Calculated properties

When tetragonal MgPd$_4$Sb$_2$ (space group P4/mmm) is calculated with DFT-r2SCAN, the energy of formation is -0.5 eV/atom.

We ran DFT-r2SCAN on orthorhombic Sr$_2$MgRh$_2$ (space group Immm) and found that its electrons per atom (filled shells, Rh 4d) is 9.0 and its band centre from the Fermi level (filled shells, Rh 4d) is -1.56 eV.

When triclinic ZnSnP$_2$O$_7$ (space group P$\bar{1}$) is calculated with r2SCAN shifted to the HSE06 gap, the refractive index at 589 nm (at 43° from c) is 1.72, the refractive index at 589 nm (at 24° from a) is 1.76 and the refractive index at 589 nm (at 55° from b) is 1.84.

We ran DFT-r2SCAN on tetragonal CrPt$_5$P (space group P4/mmm) and found that its nearest neighbours (Pt–P) is 2.43 Å and its nearest neighbours (Cr–Pt) is 2.76 Å.

We ran DFT-r2SCAN on monoclinic V$_4$CN (space group P2$_1$/c) and found that its resistivity times mean free path along worst axis is 12.7 ×10⁻¹⁶ Ω m².

We ran DFT-r2SCAN on Ti6RuAs2 (space group P-62m) and found that its mean Bader basin volume (Ti) is 11.9 Å³, its mean Bader basin volume (Ru) is 25.4 Å³ and its mean Bader basin volume (As) is 23.7 Å³.

When monoclinic Rb$_4$HgS$_3$ (space group Cc) is calculated with r2SCAN+rVV10, the energy of formation is -1.1 eV/atom.

When orthorhombic La$_2$CoN$_3$ (space group Immm) is calculated with DFT-r2SCAN, the permittivity at 633 nm (ε1) is 6.7 and the permittivity at 633 nm (ε2) is 6.1.

We ran r2SCAN+U on monoclinic YbCu$_2$Mo$_3$O$_{12}$ (space group P2$_1$/m) and found that its site moments (Yb) is 0.74 μB and its site moments (Cu) is 0.49 μB.

We ran DFT-r2SCAN on hexagonal Sc$_4$AlC$_2$Bi (space group P$\bar{6}$m2) and found that its states at the Fermi level is 0.33 per eV per atom.

When monoclinic MnGeS$_3$ (space group P2$_1$/c) is calculated with r2SCAN+rVV10, the mean Bader basin volume (Mn) is 13.3 Å³, the mean Bader basin volume (Ge) is 12.7 Å³ and the mean Bader basin volume (S) is 30.0 Å³.

When hexagonal Ti$_6$IrP$_2$ (space group P$\bar{6}$2m) is calculated with DFT-r2SCAN, the states at the Fermi level is 0.74 per eV per atom.

When tetragonal ScZr$_2$Pt$_9$ (space group P4/mmm) is calculated with DFT-r2SCAN, the energy of formation is -1.1 eV/atom.

We ran DFT-r2SCAN on cubic Y$_{12}$MgCo$_6$ (space group Im$\bar{3}$) and found that its energy of formation is -0.1 eV/atom.

When tetragonal PtCuAu (space group I4mm) is calculated with DFT-r2SCAN, the states at the Fermi level per eV per atom of its element (Pt 5d) is 0.47, the states at the Fermi level per eV per atom of its element (Cu 3d) is 0.16 and the states at the Fermi level per eV per atom of its element (Au 5d) is 0.11.

We ran DFT-r2SCAN on monoclinic Cs$_2$Li$_2$PuO$_4$ (space group C2/m) and found that its volume is 16 Å³/atom.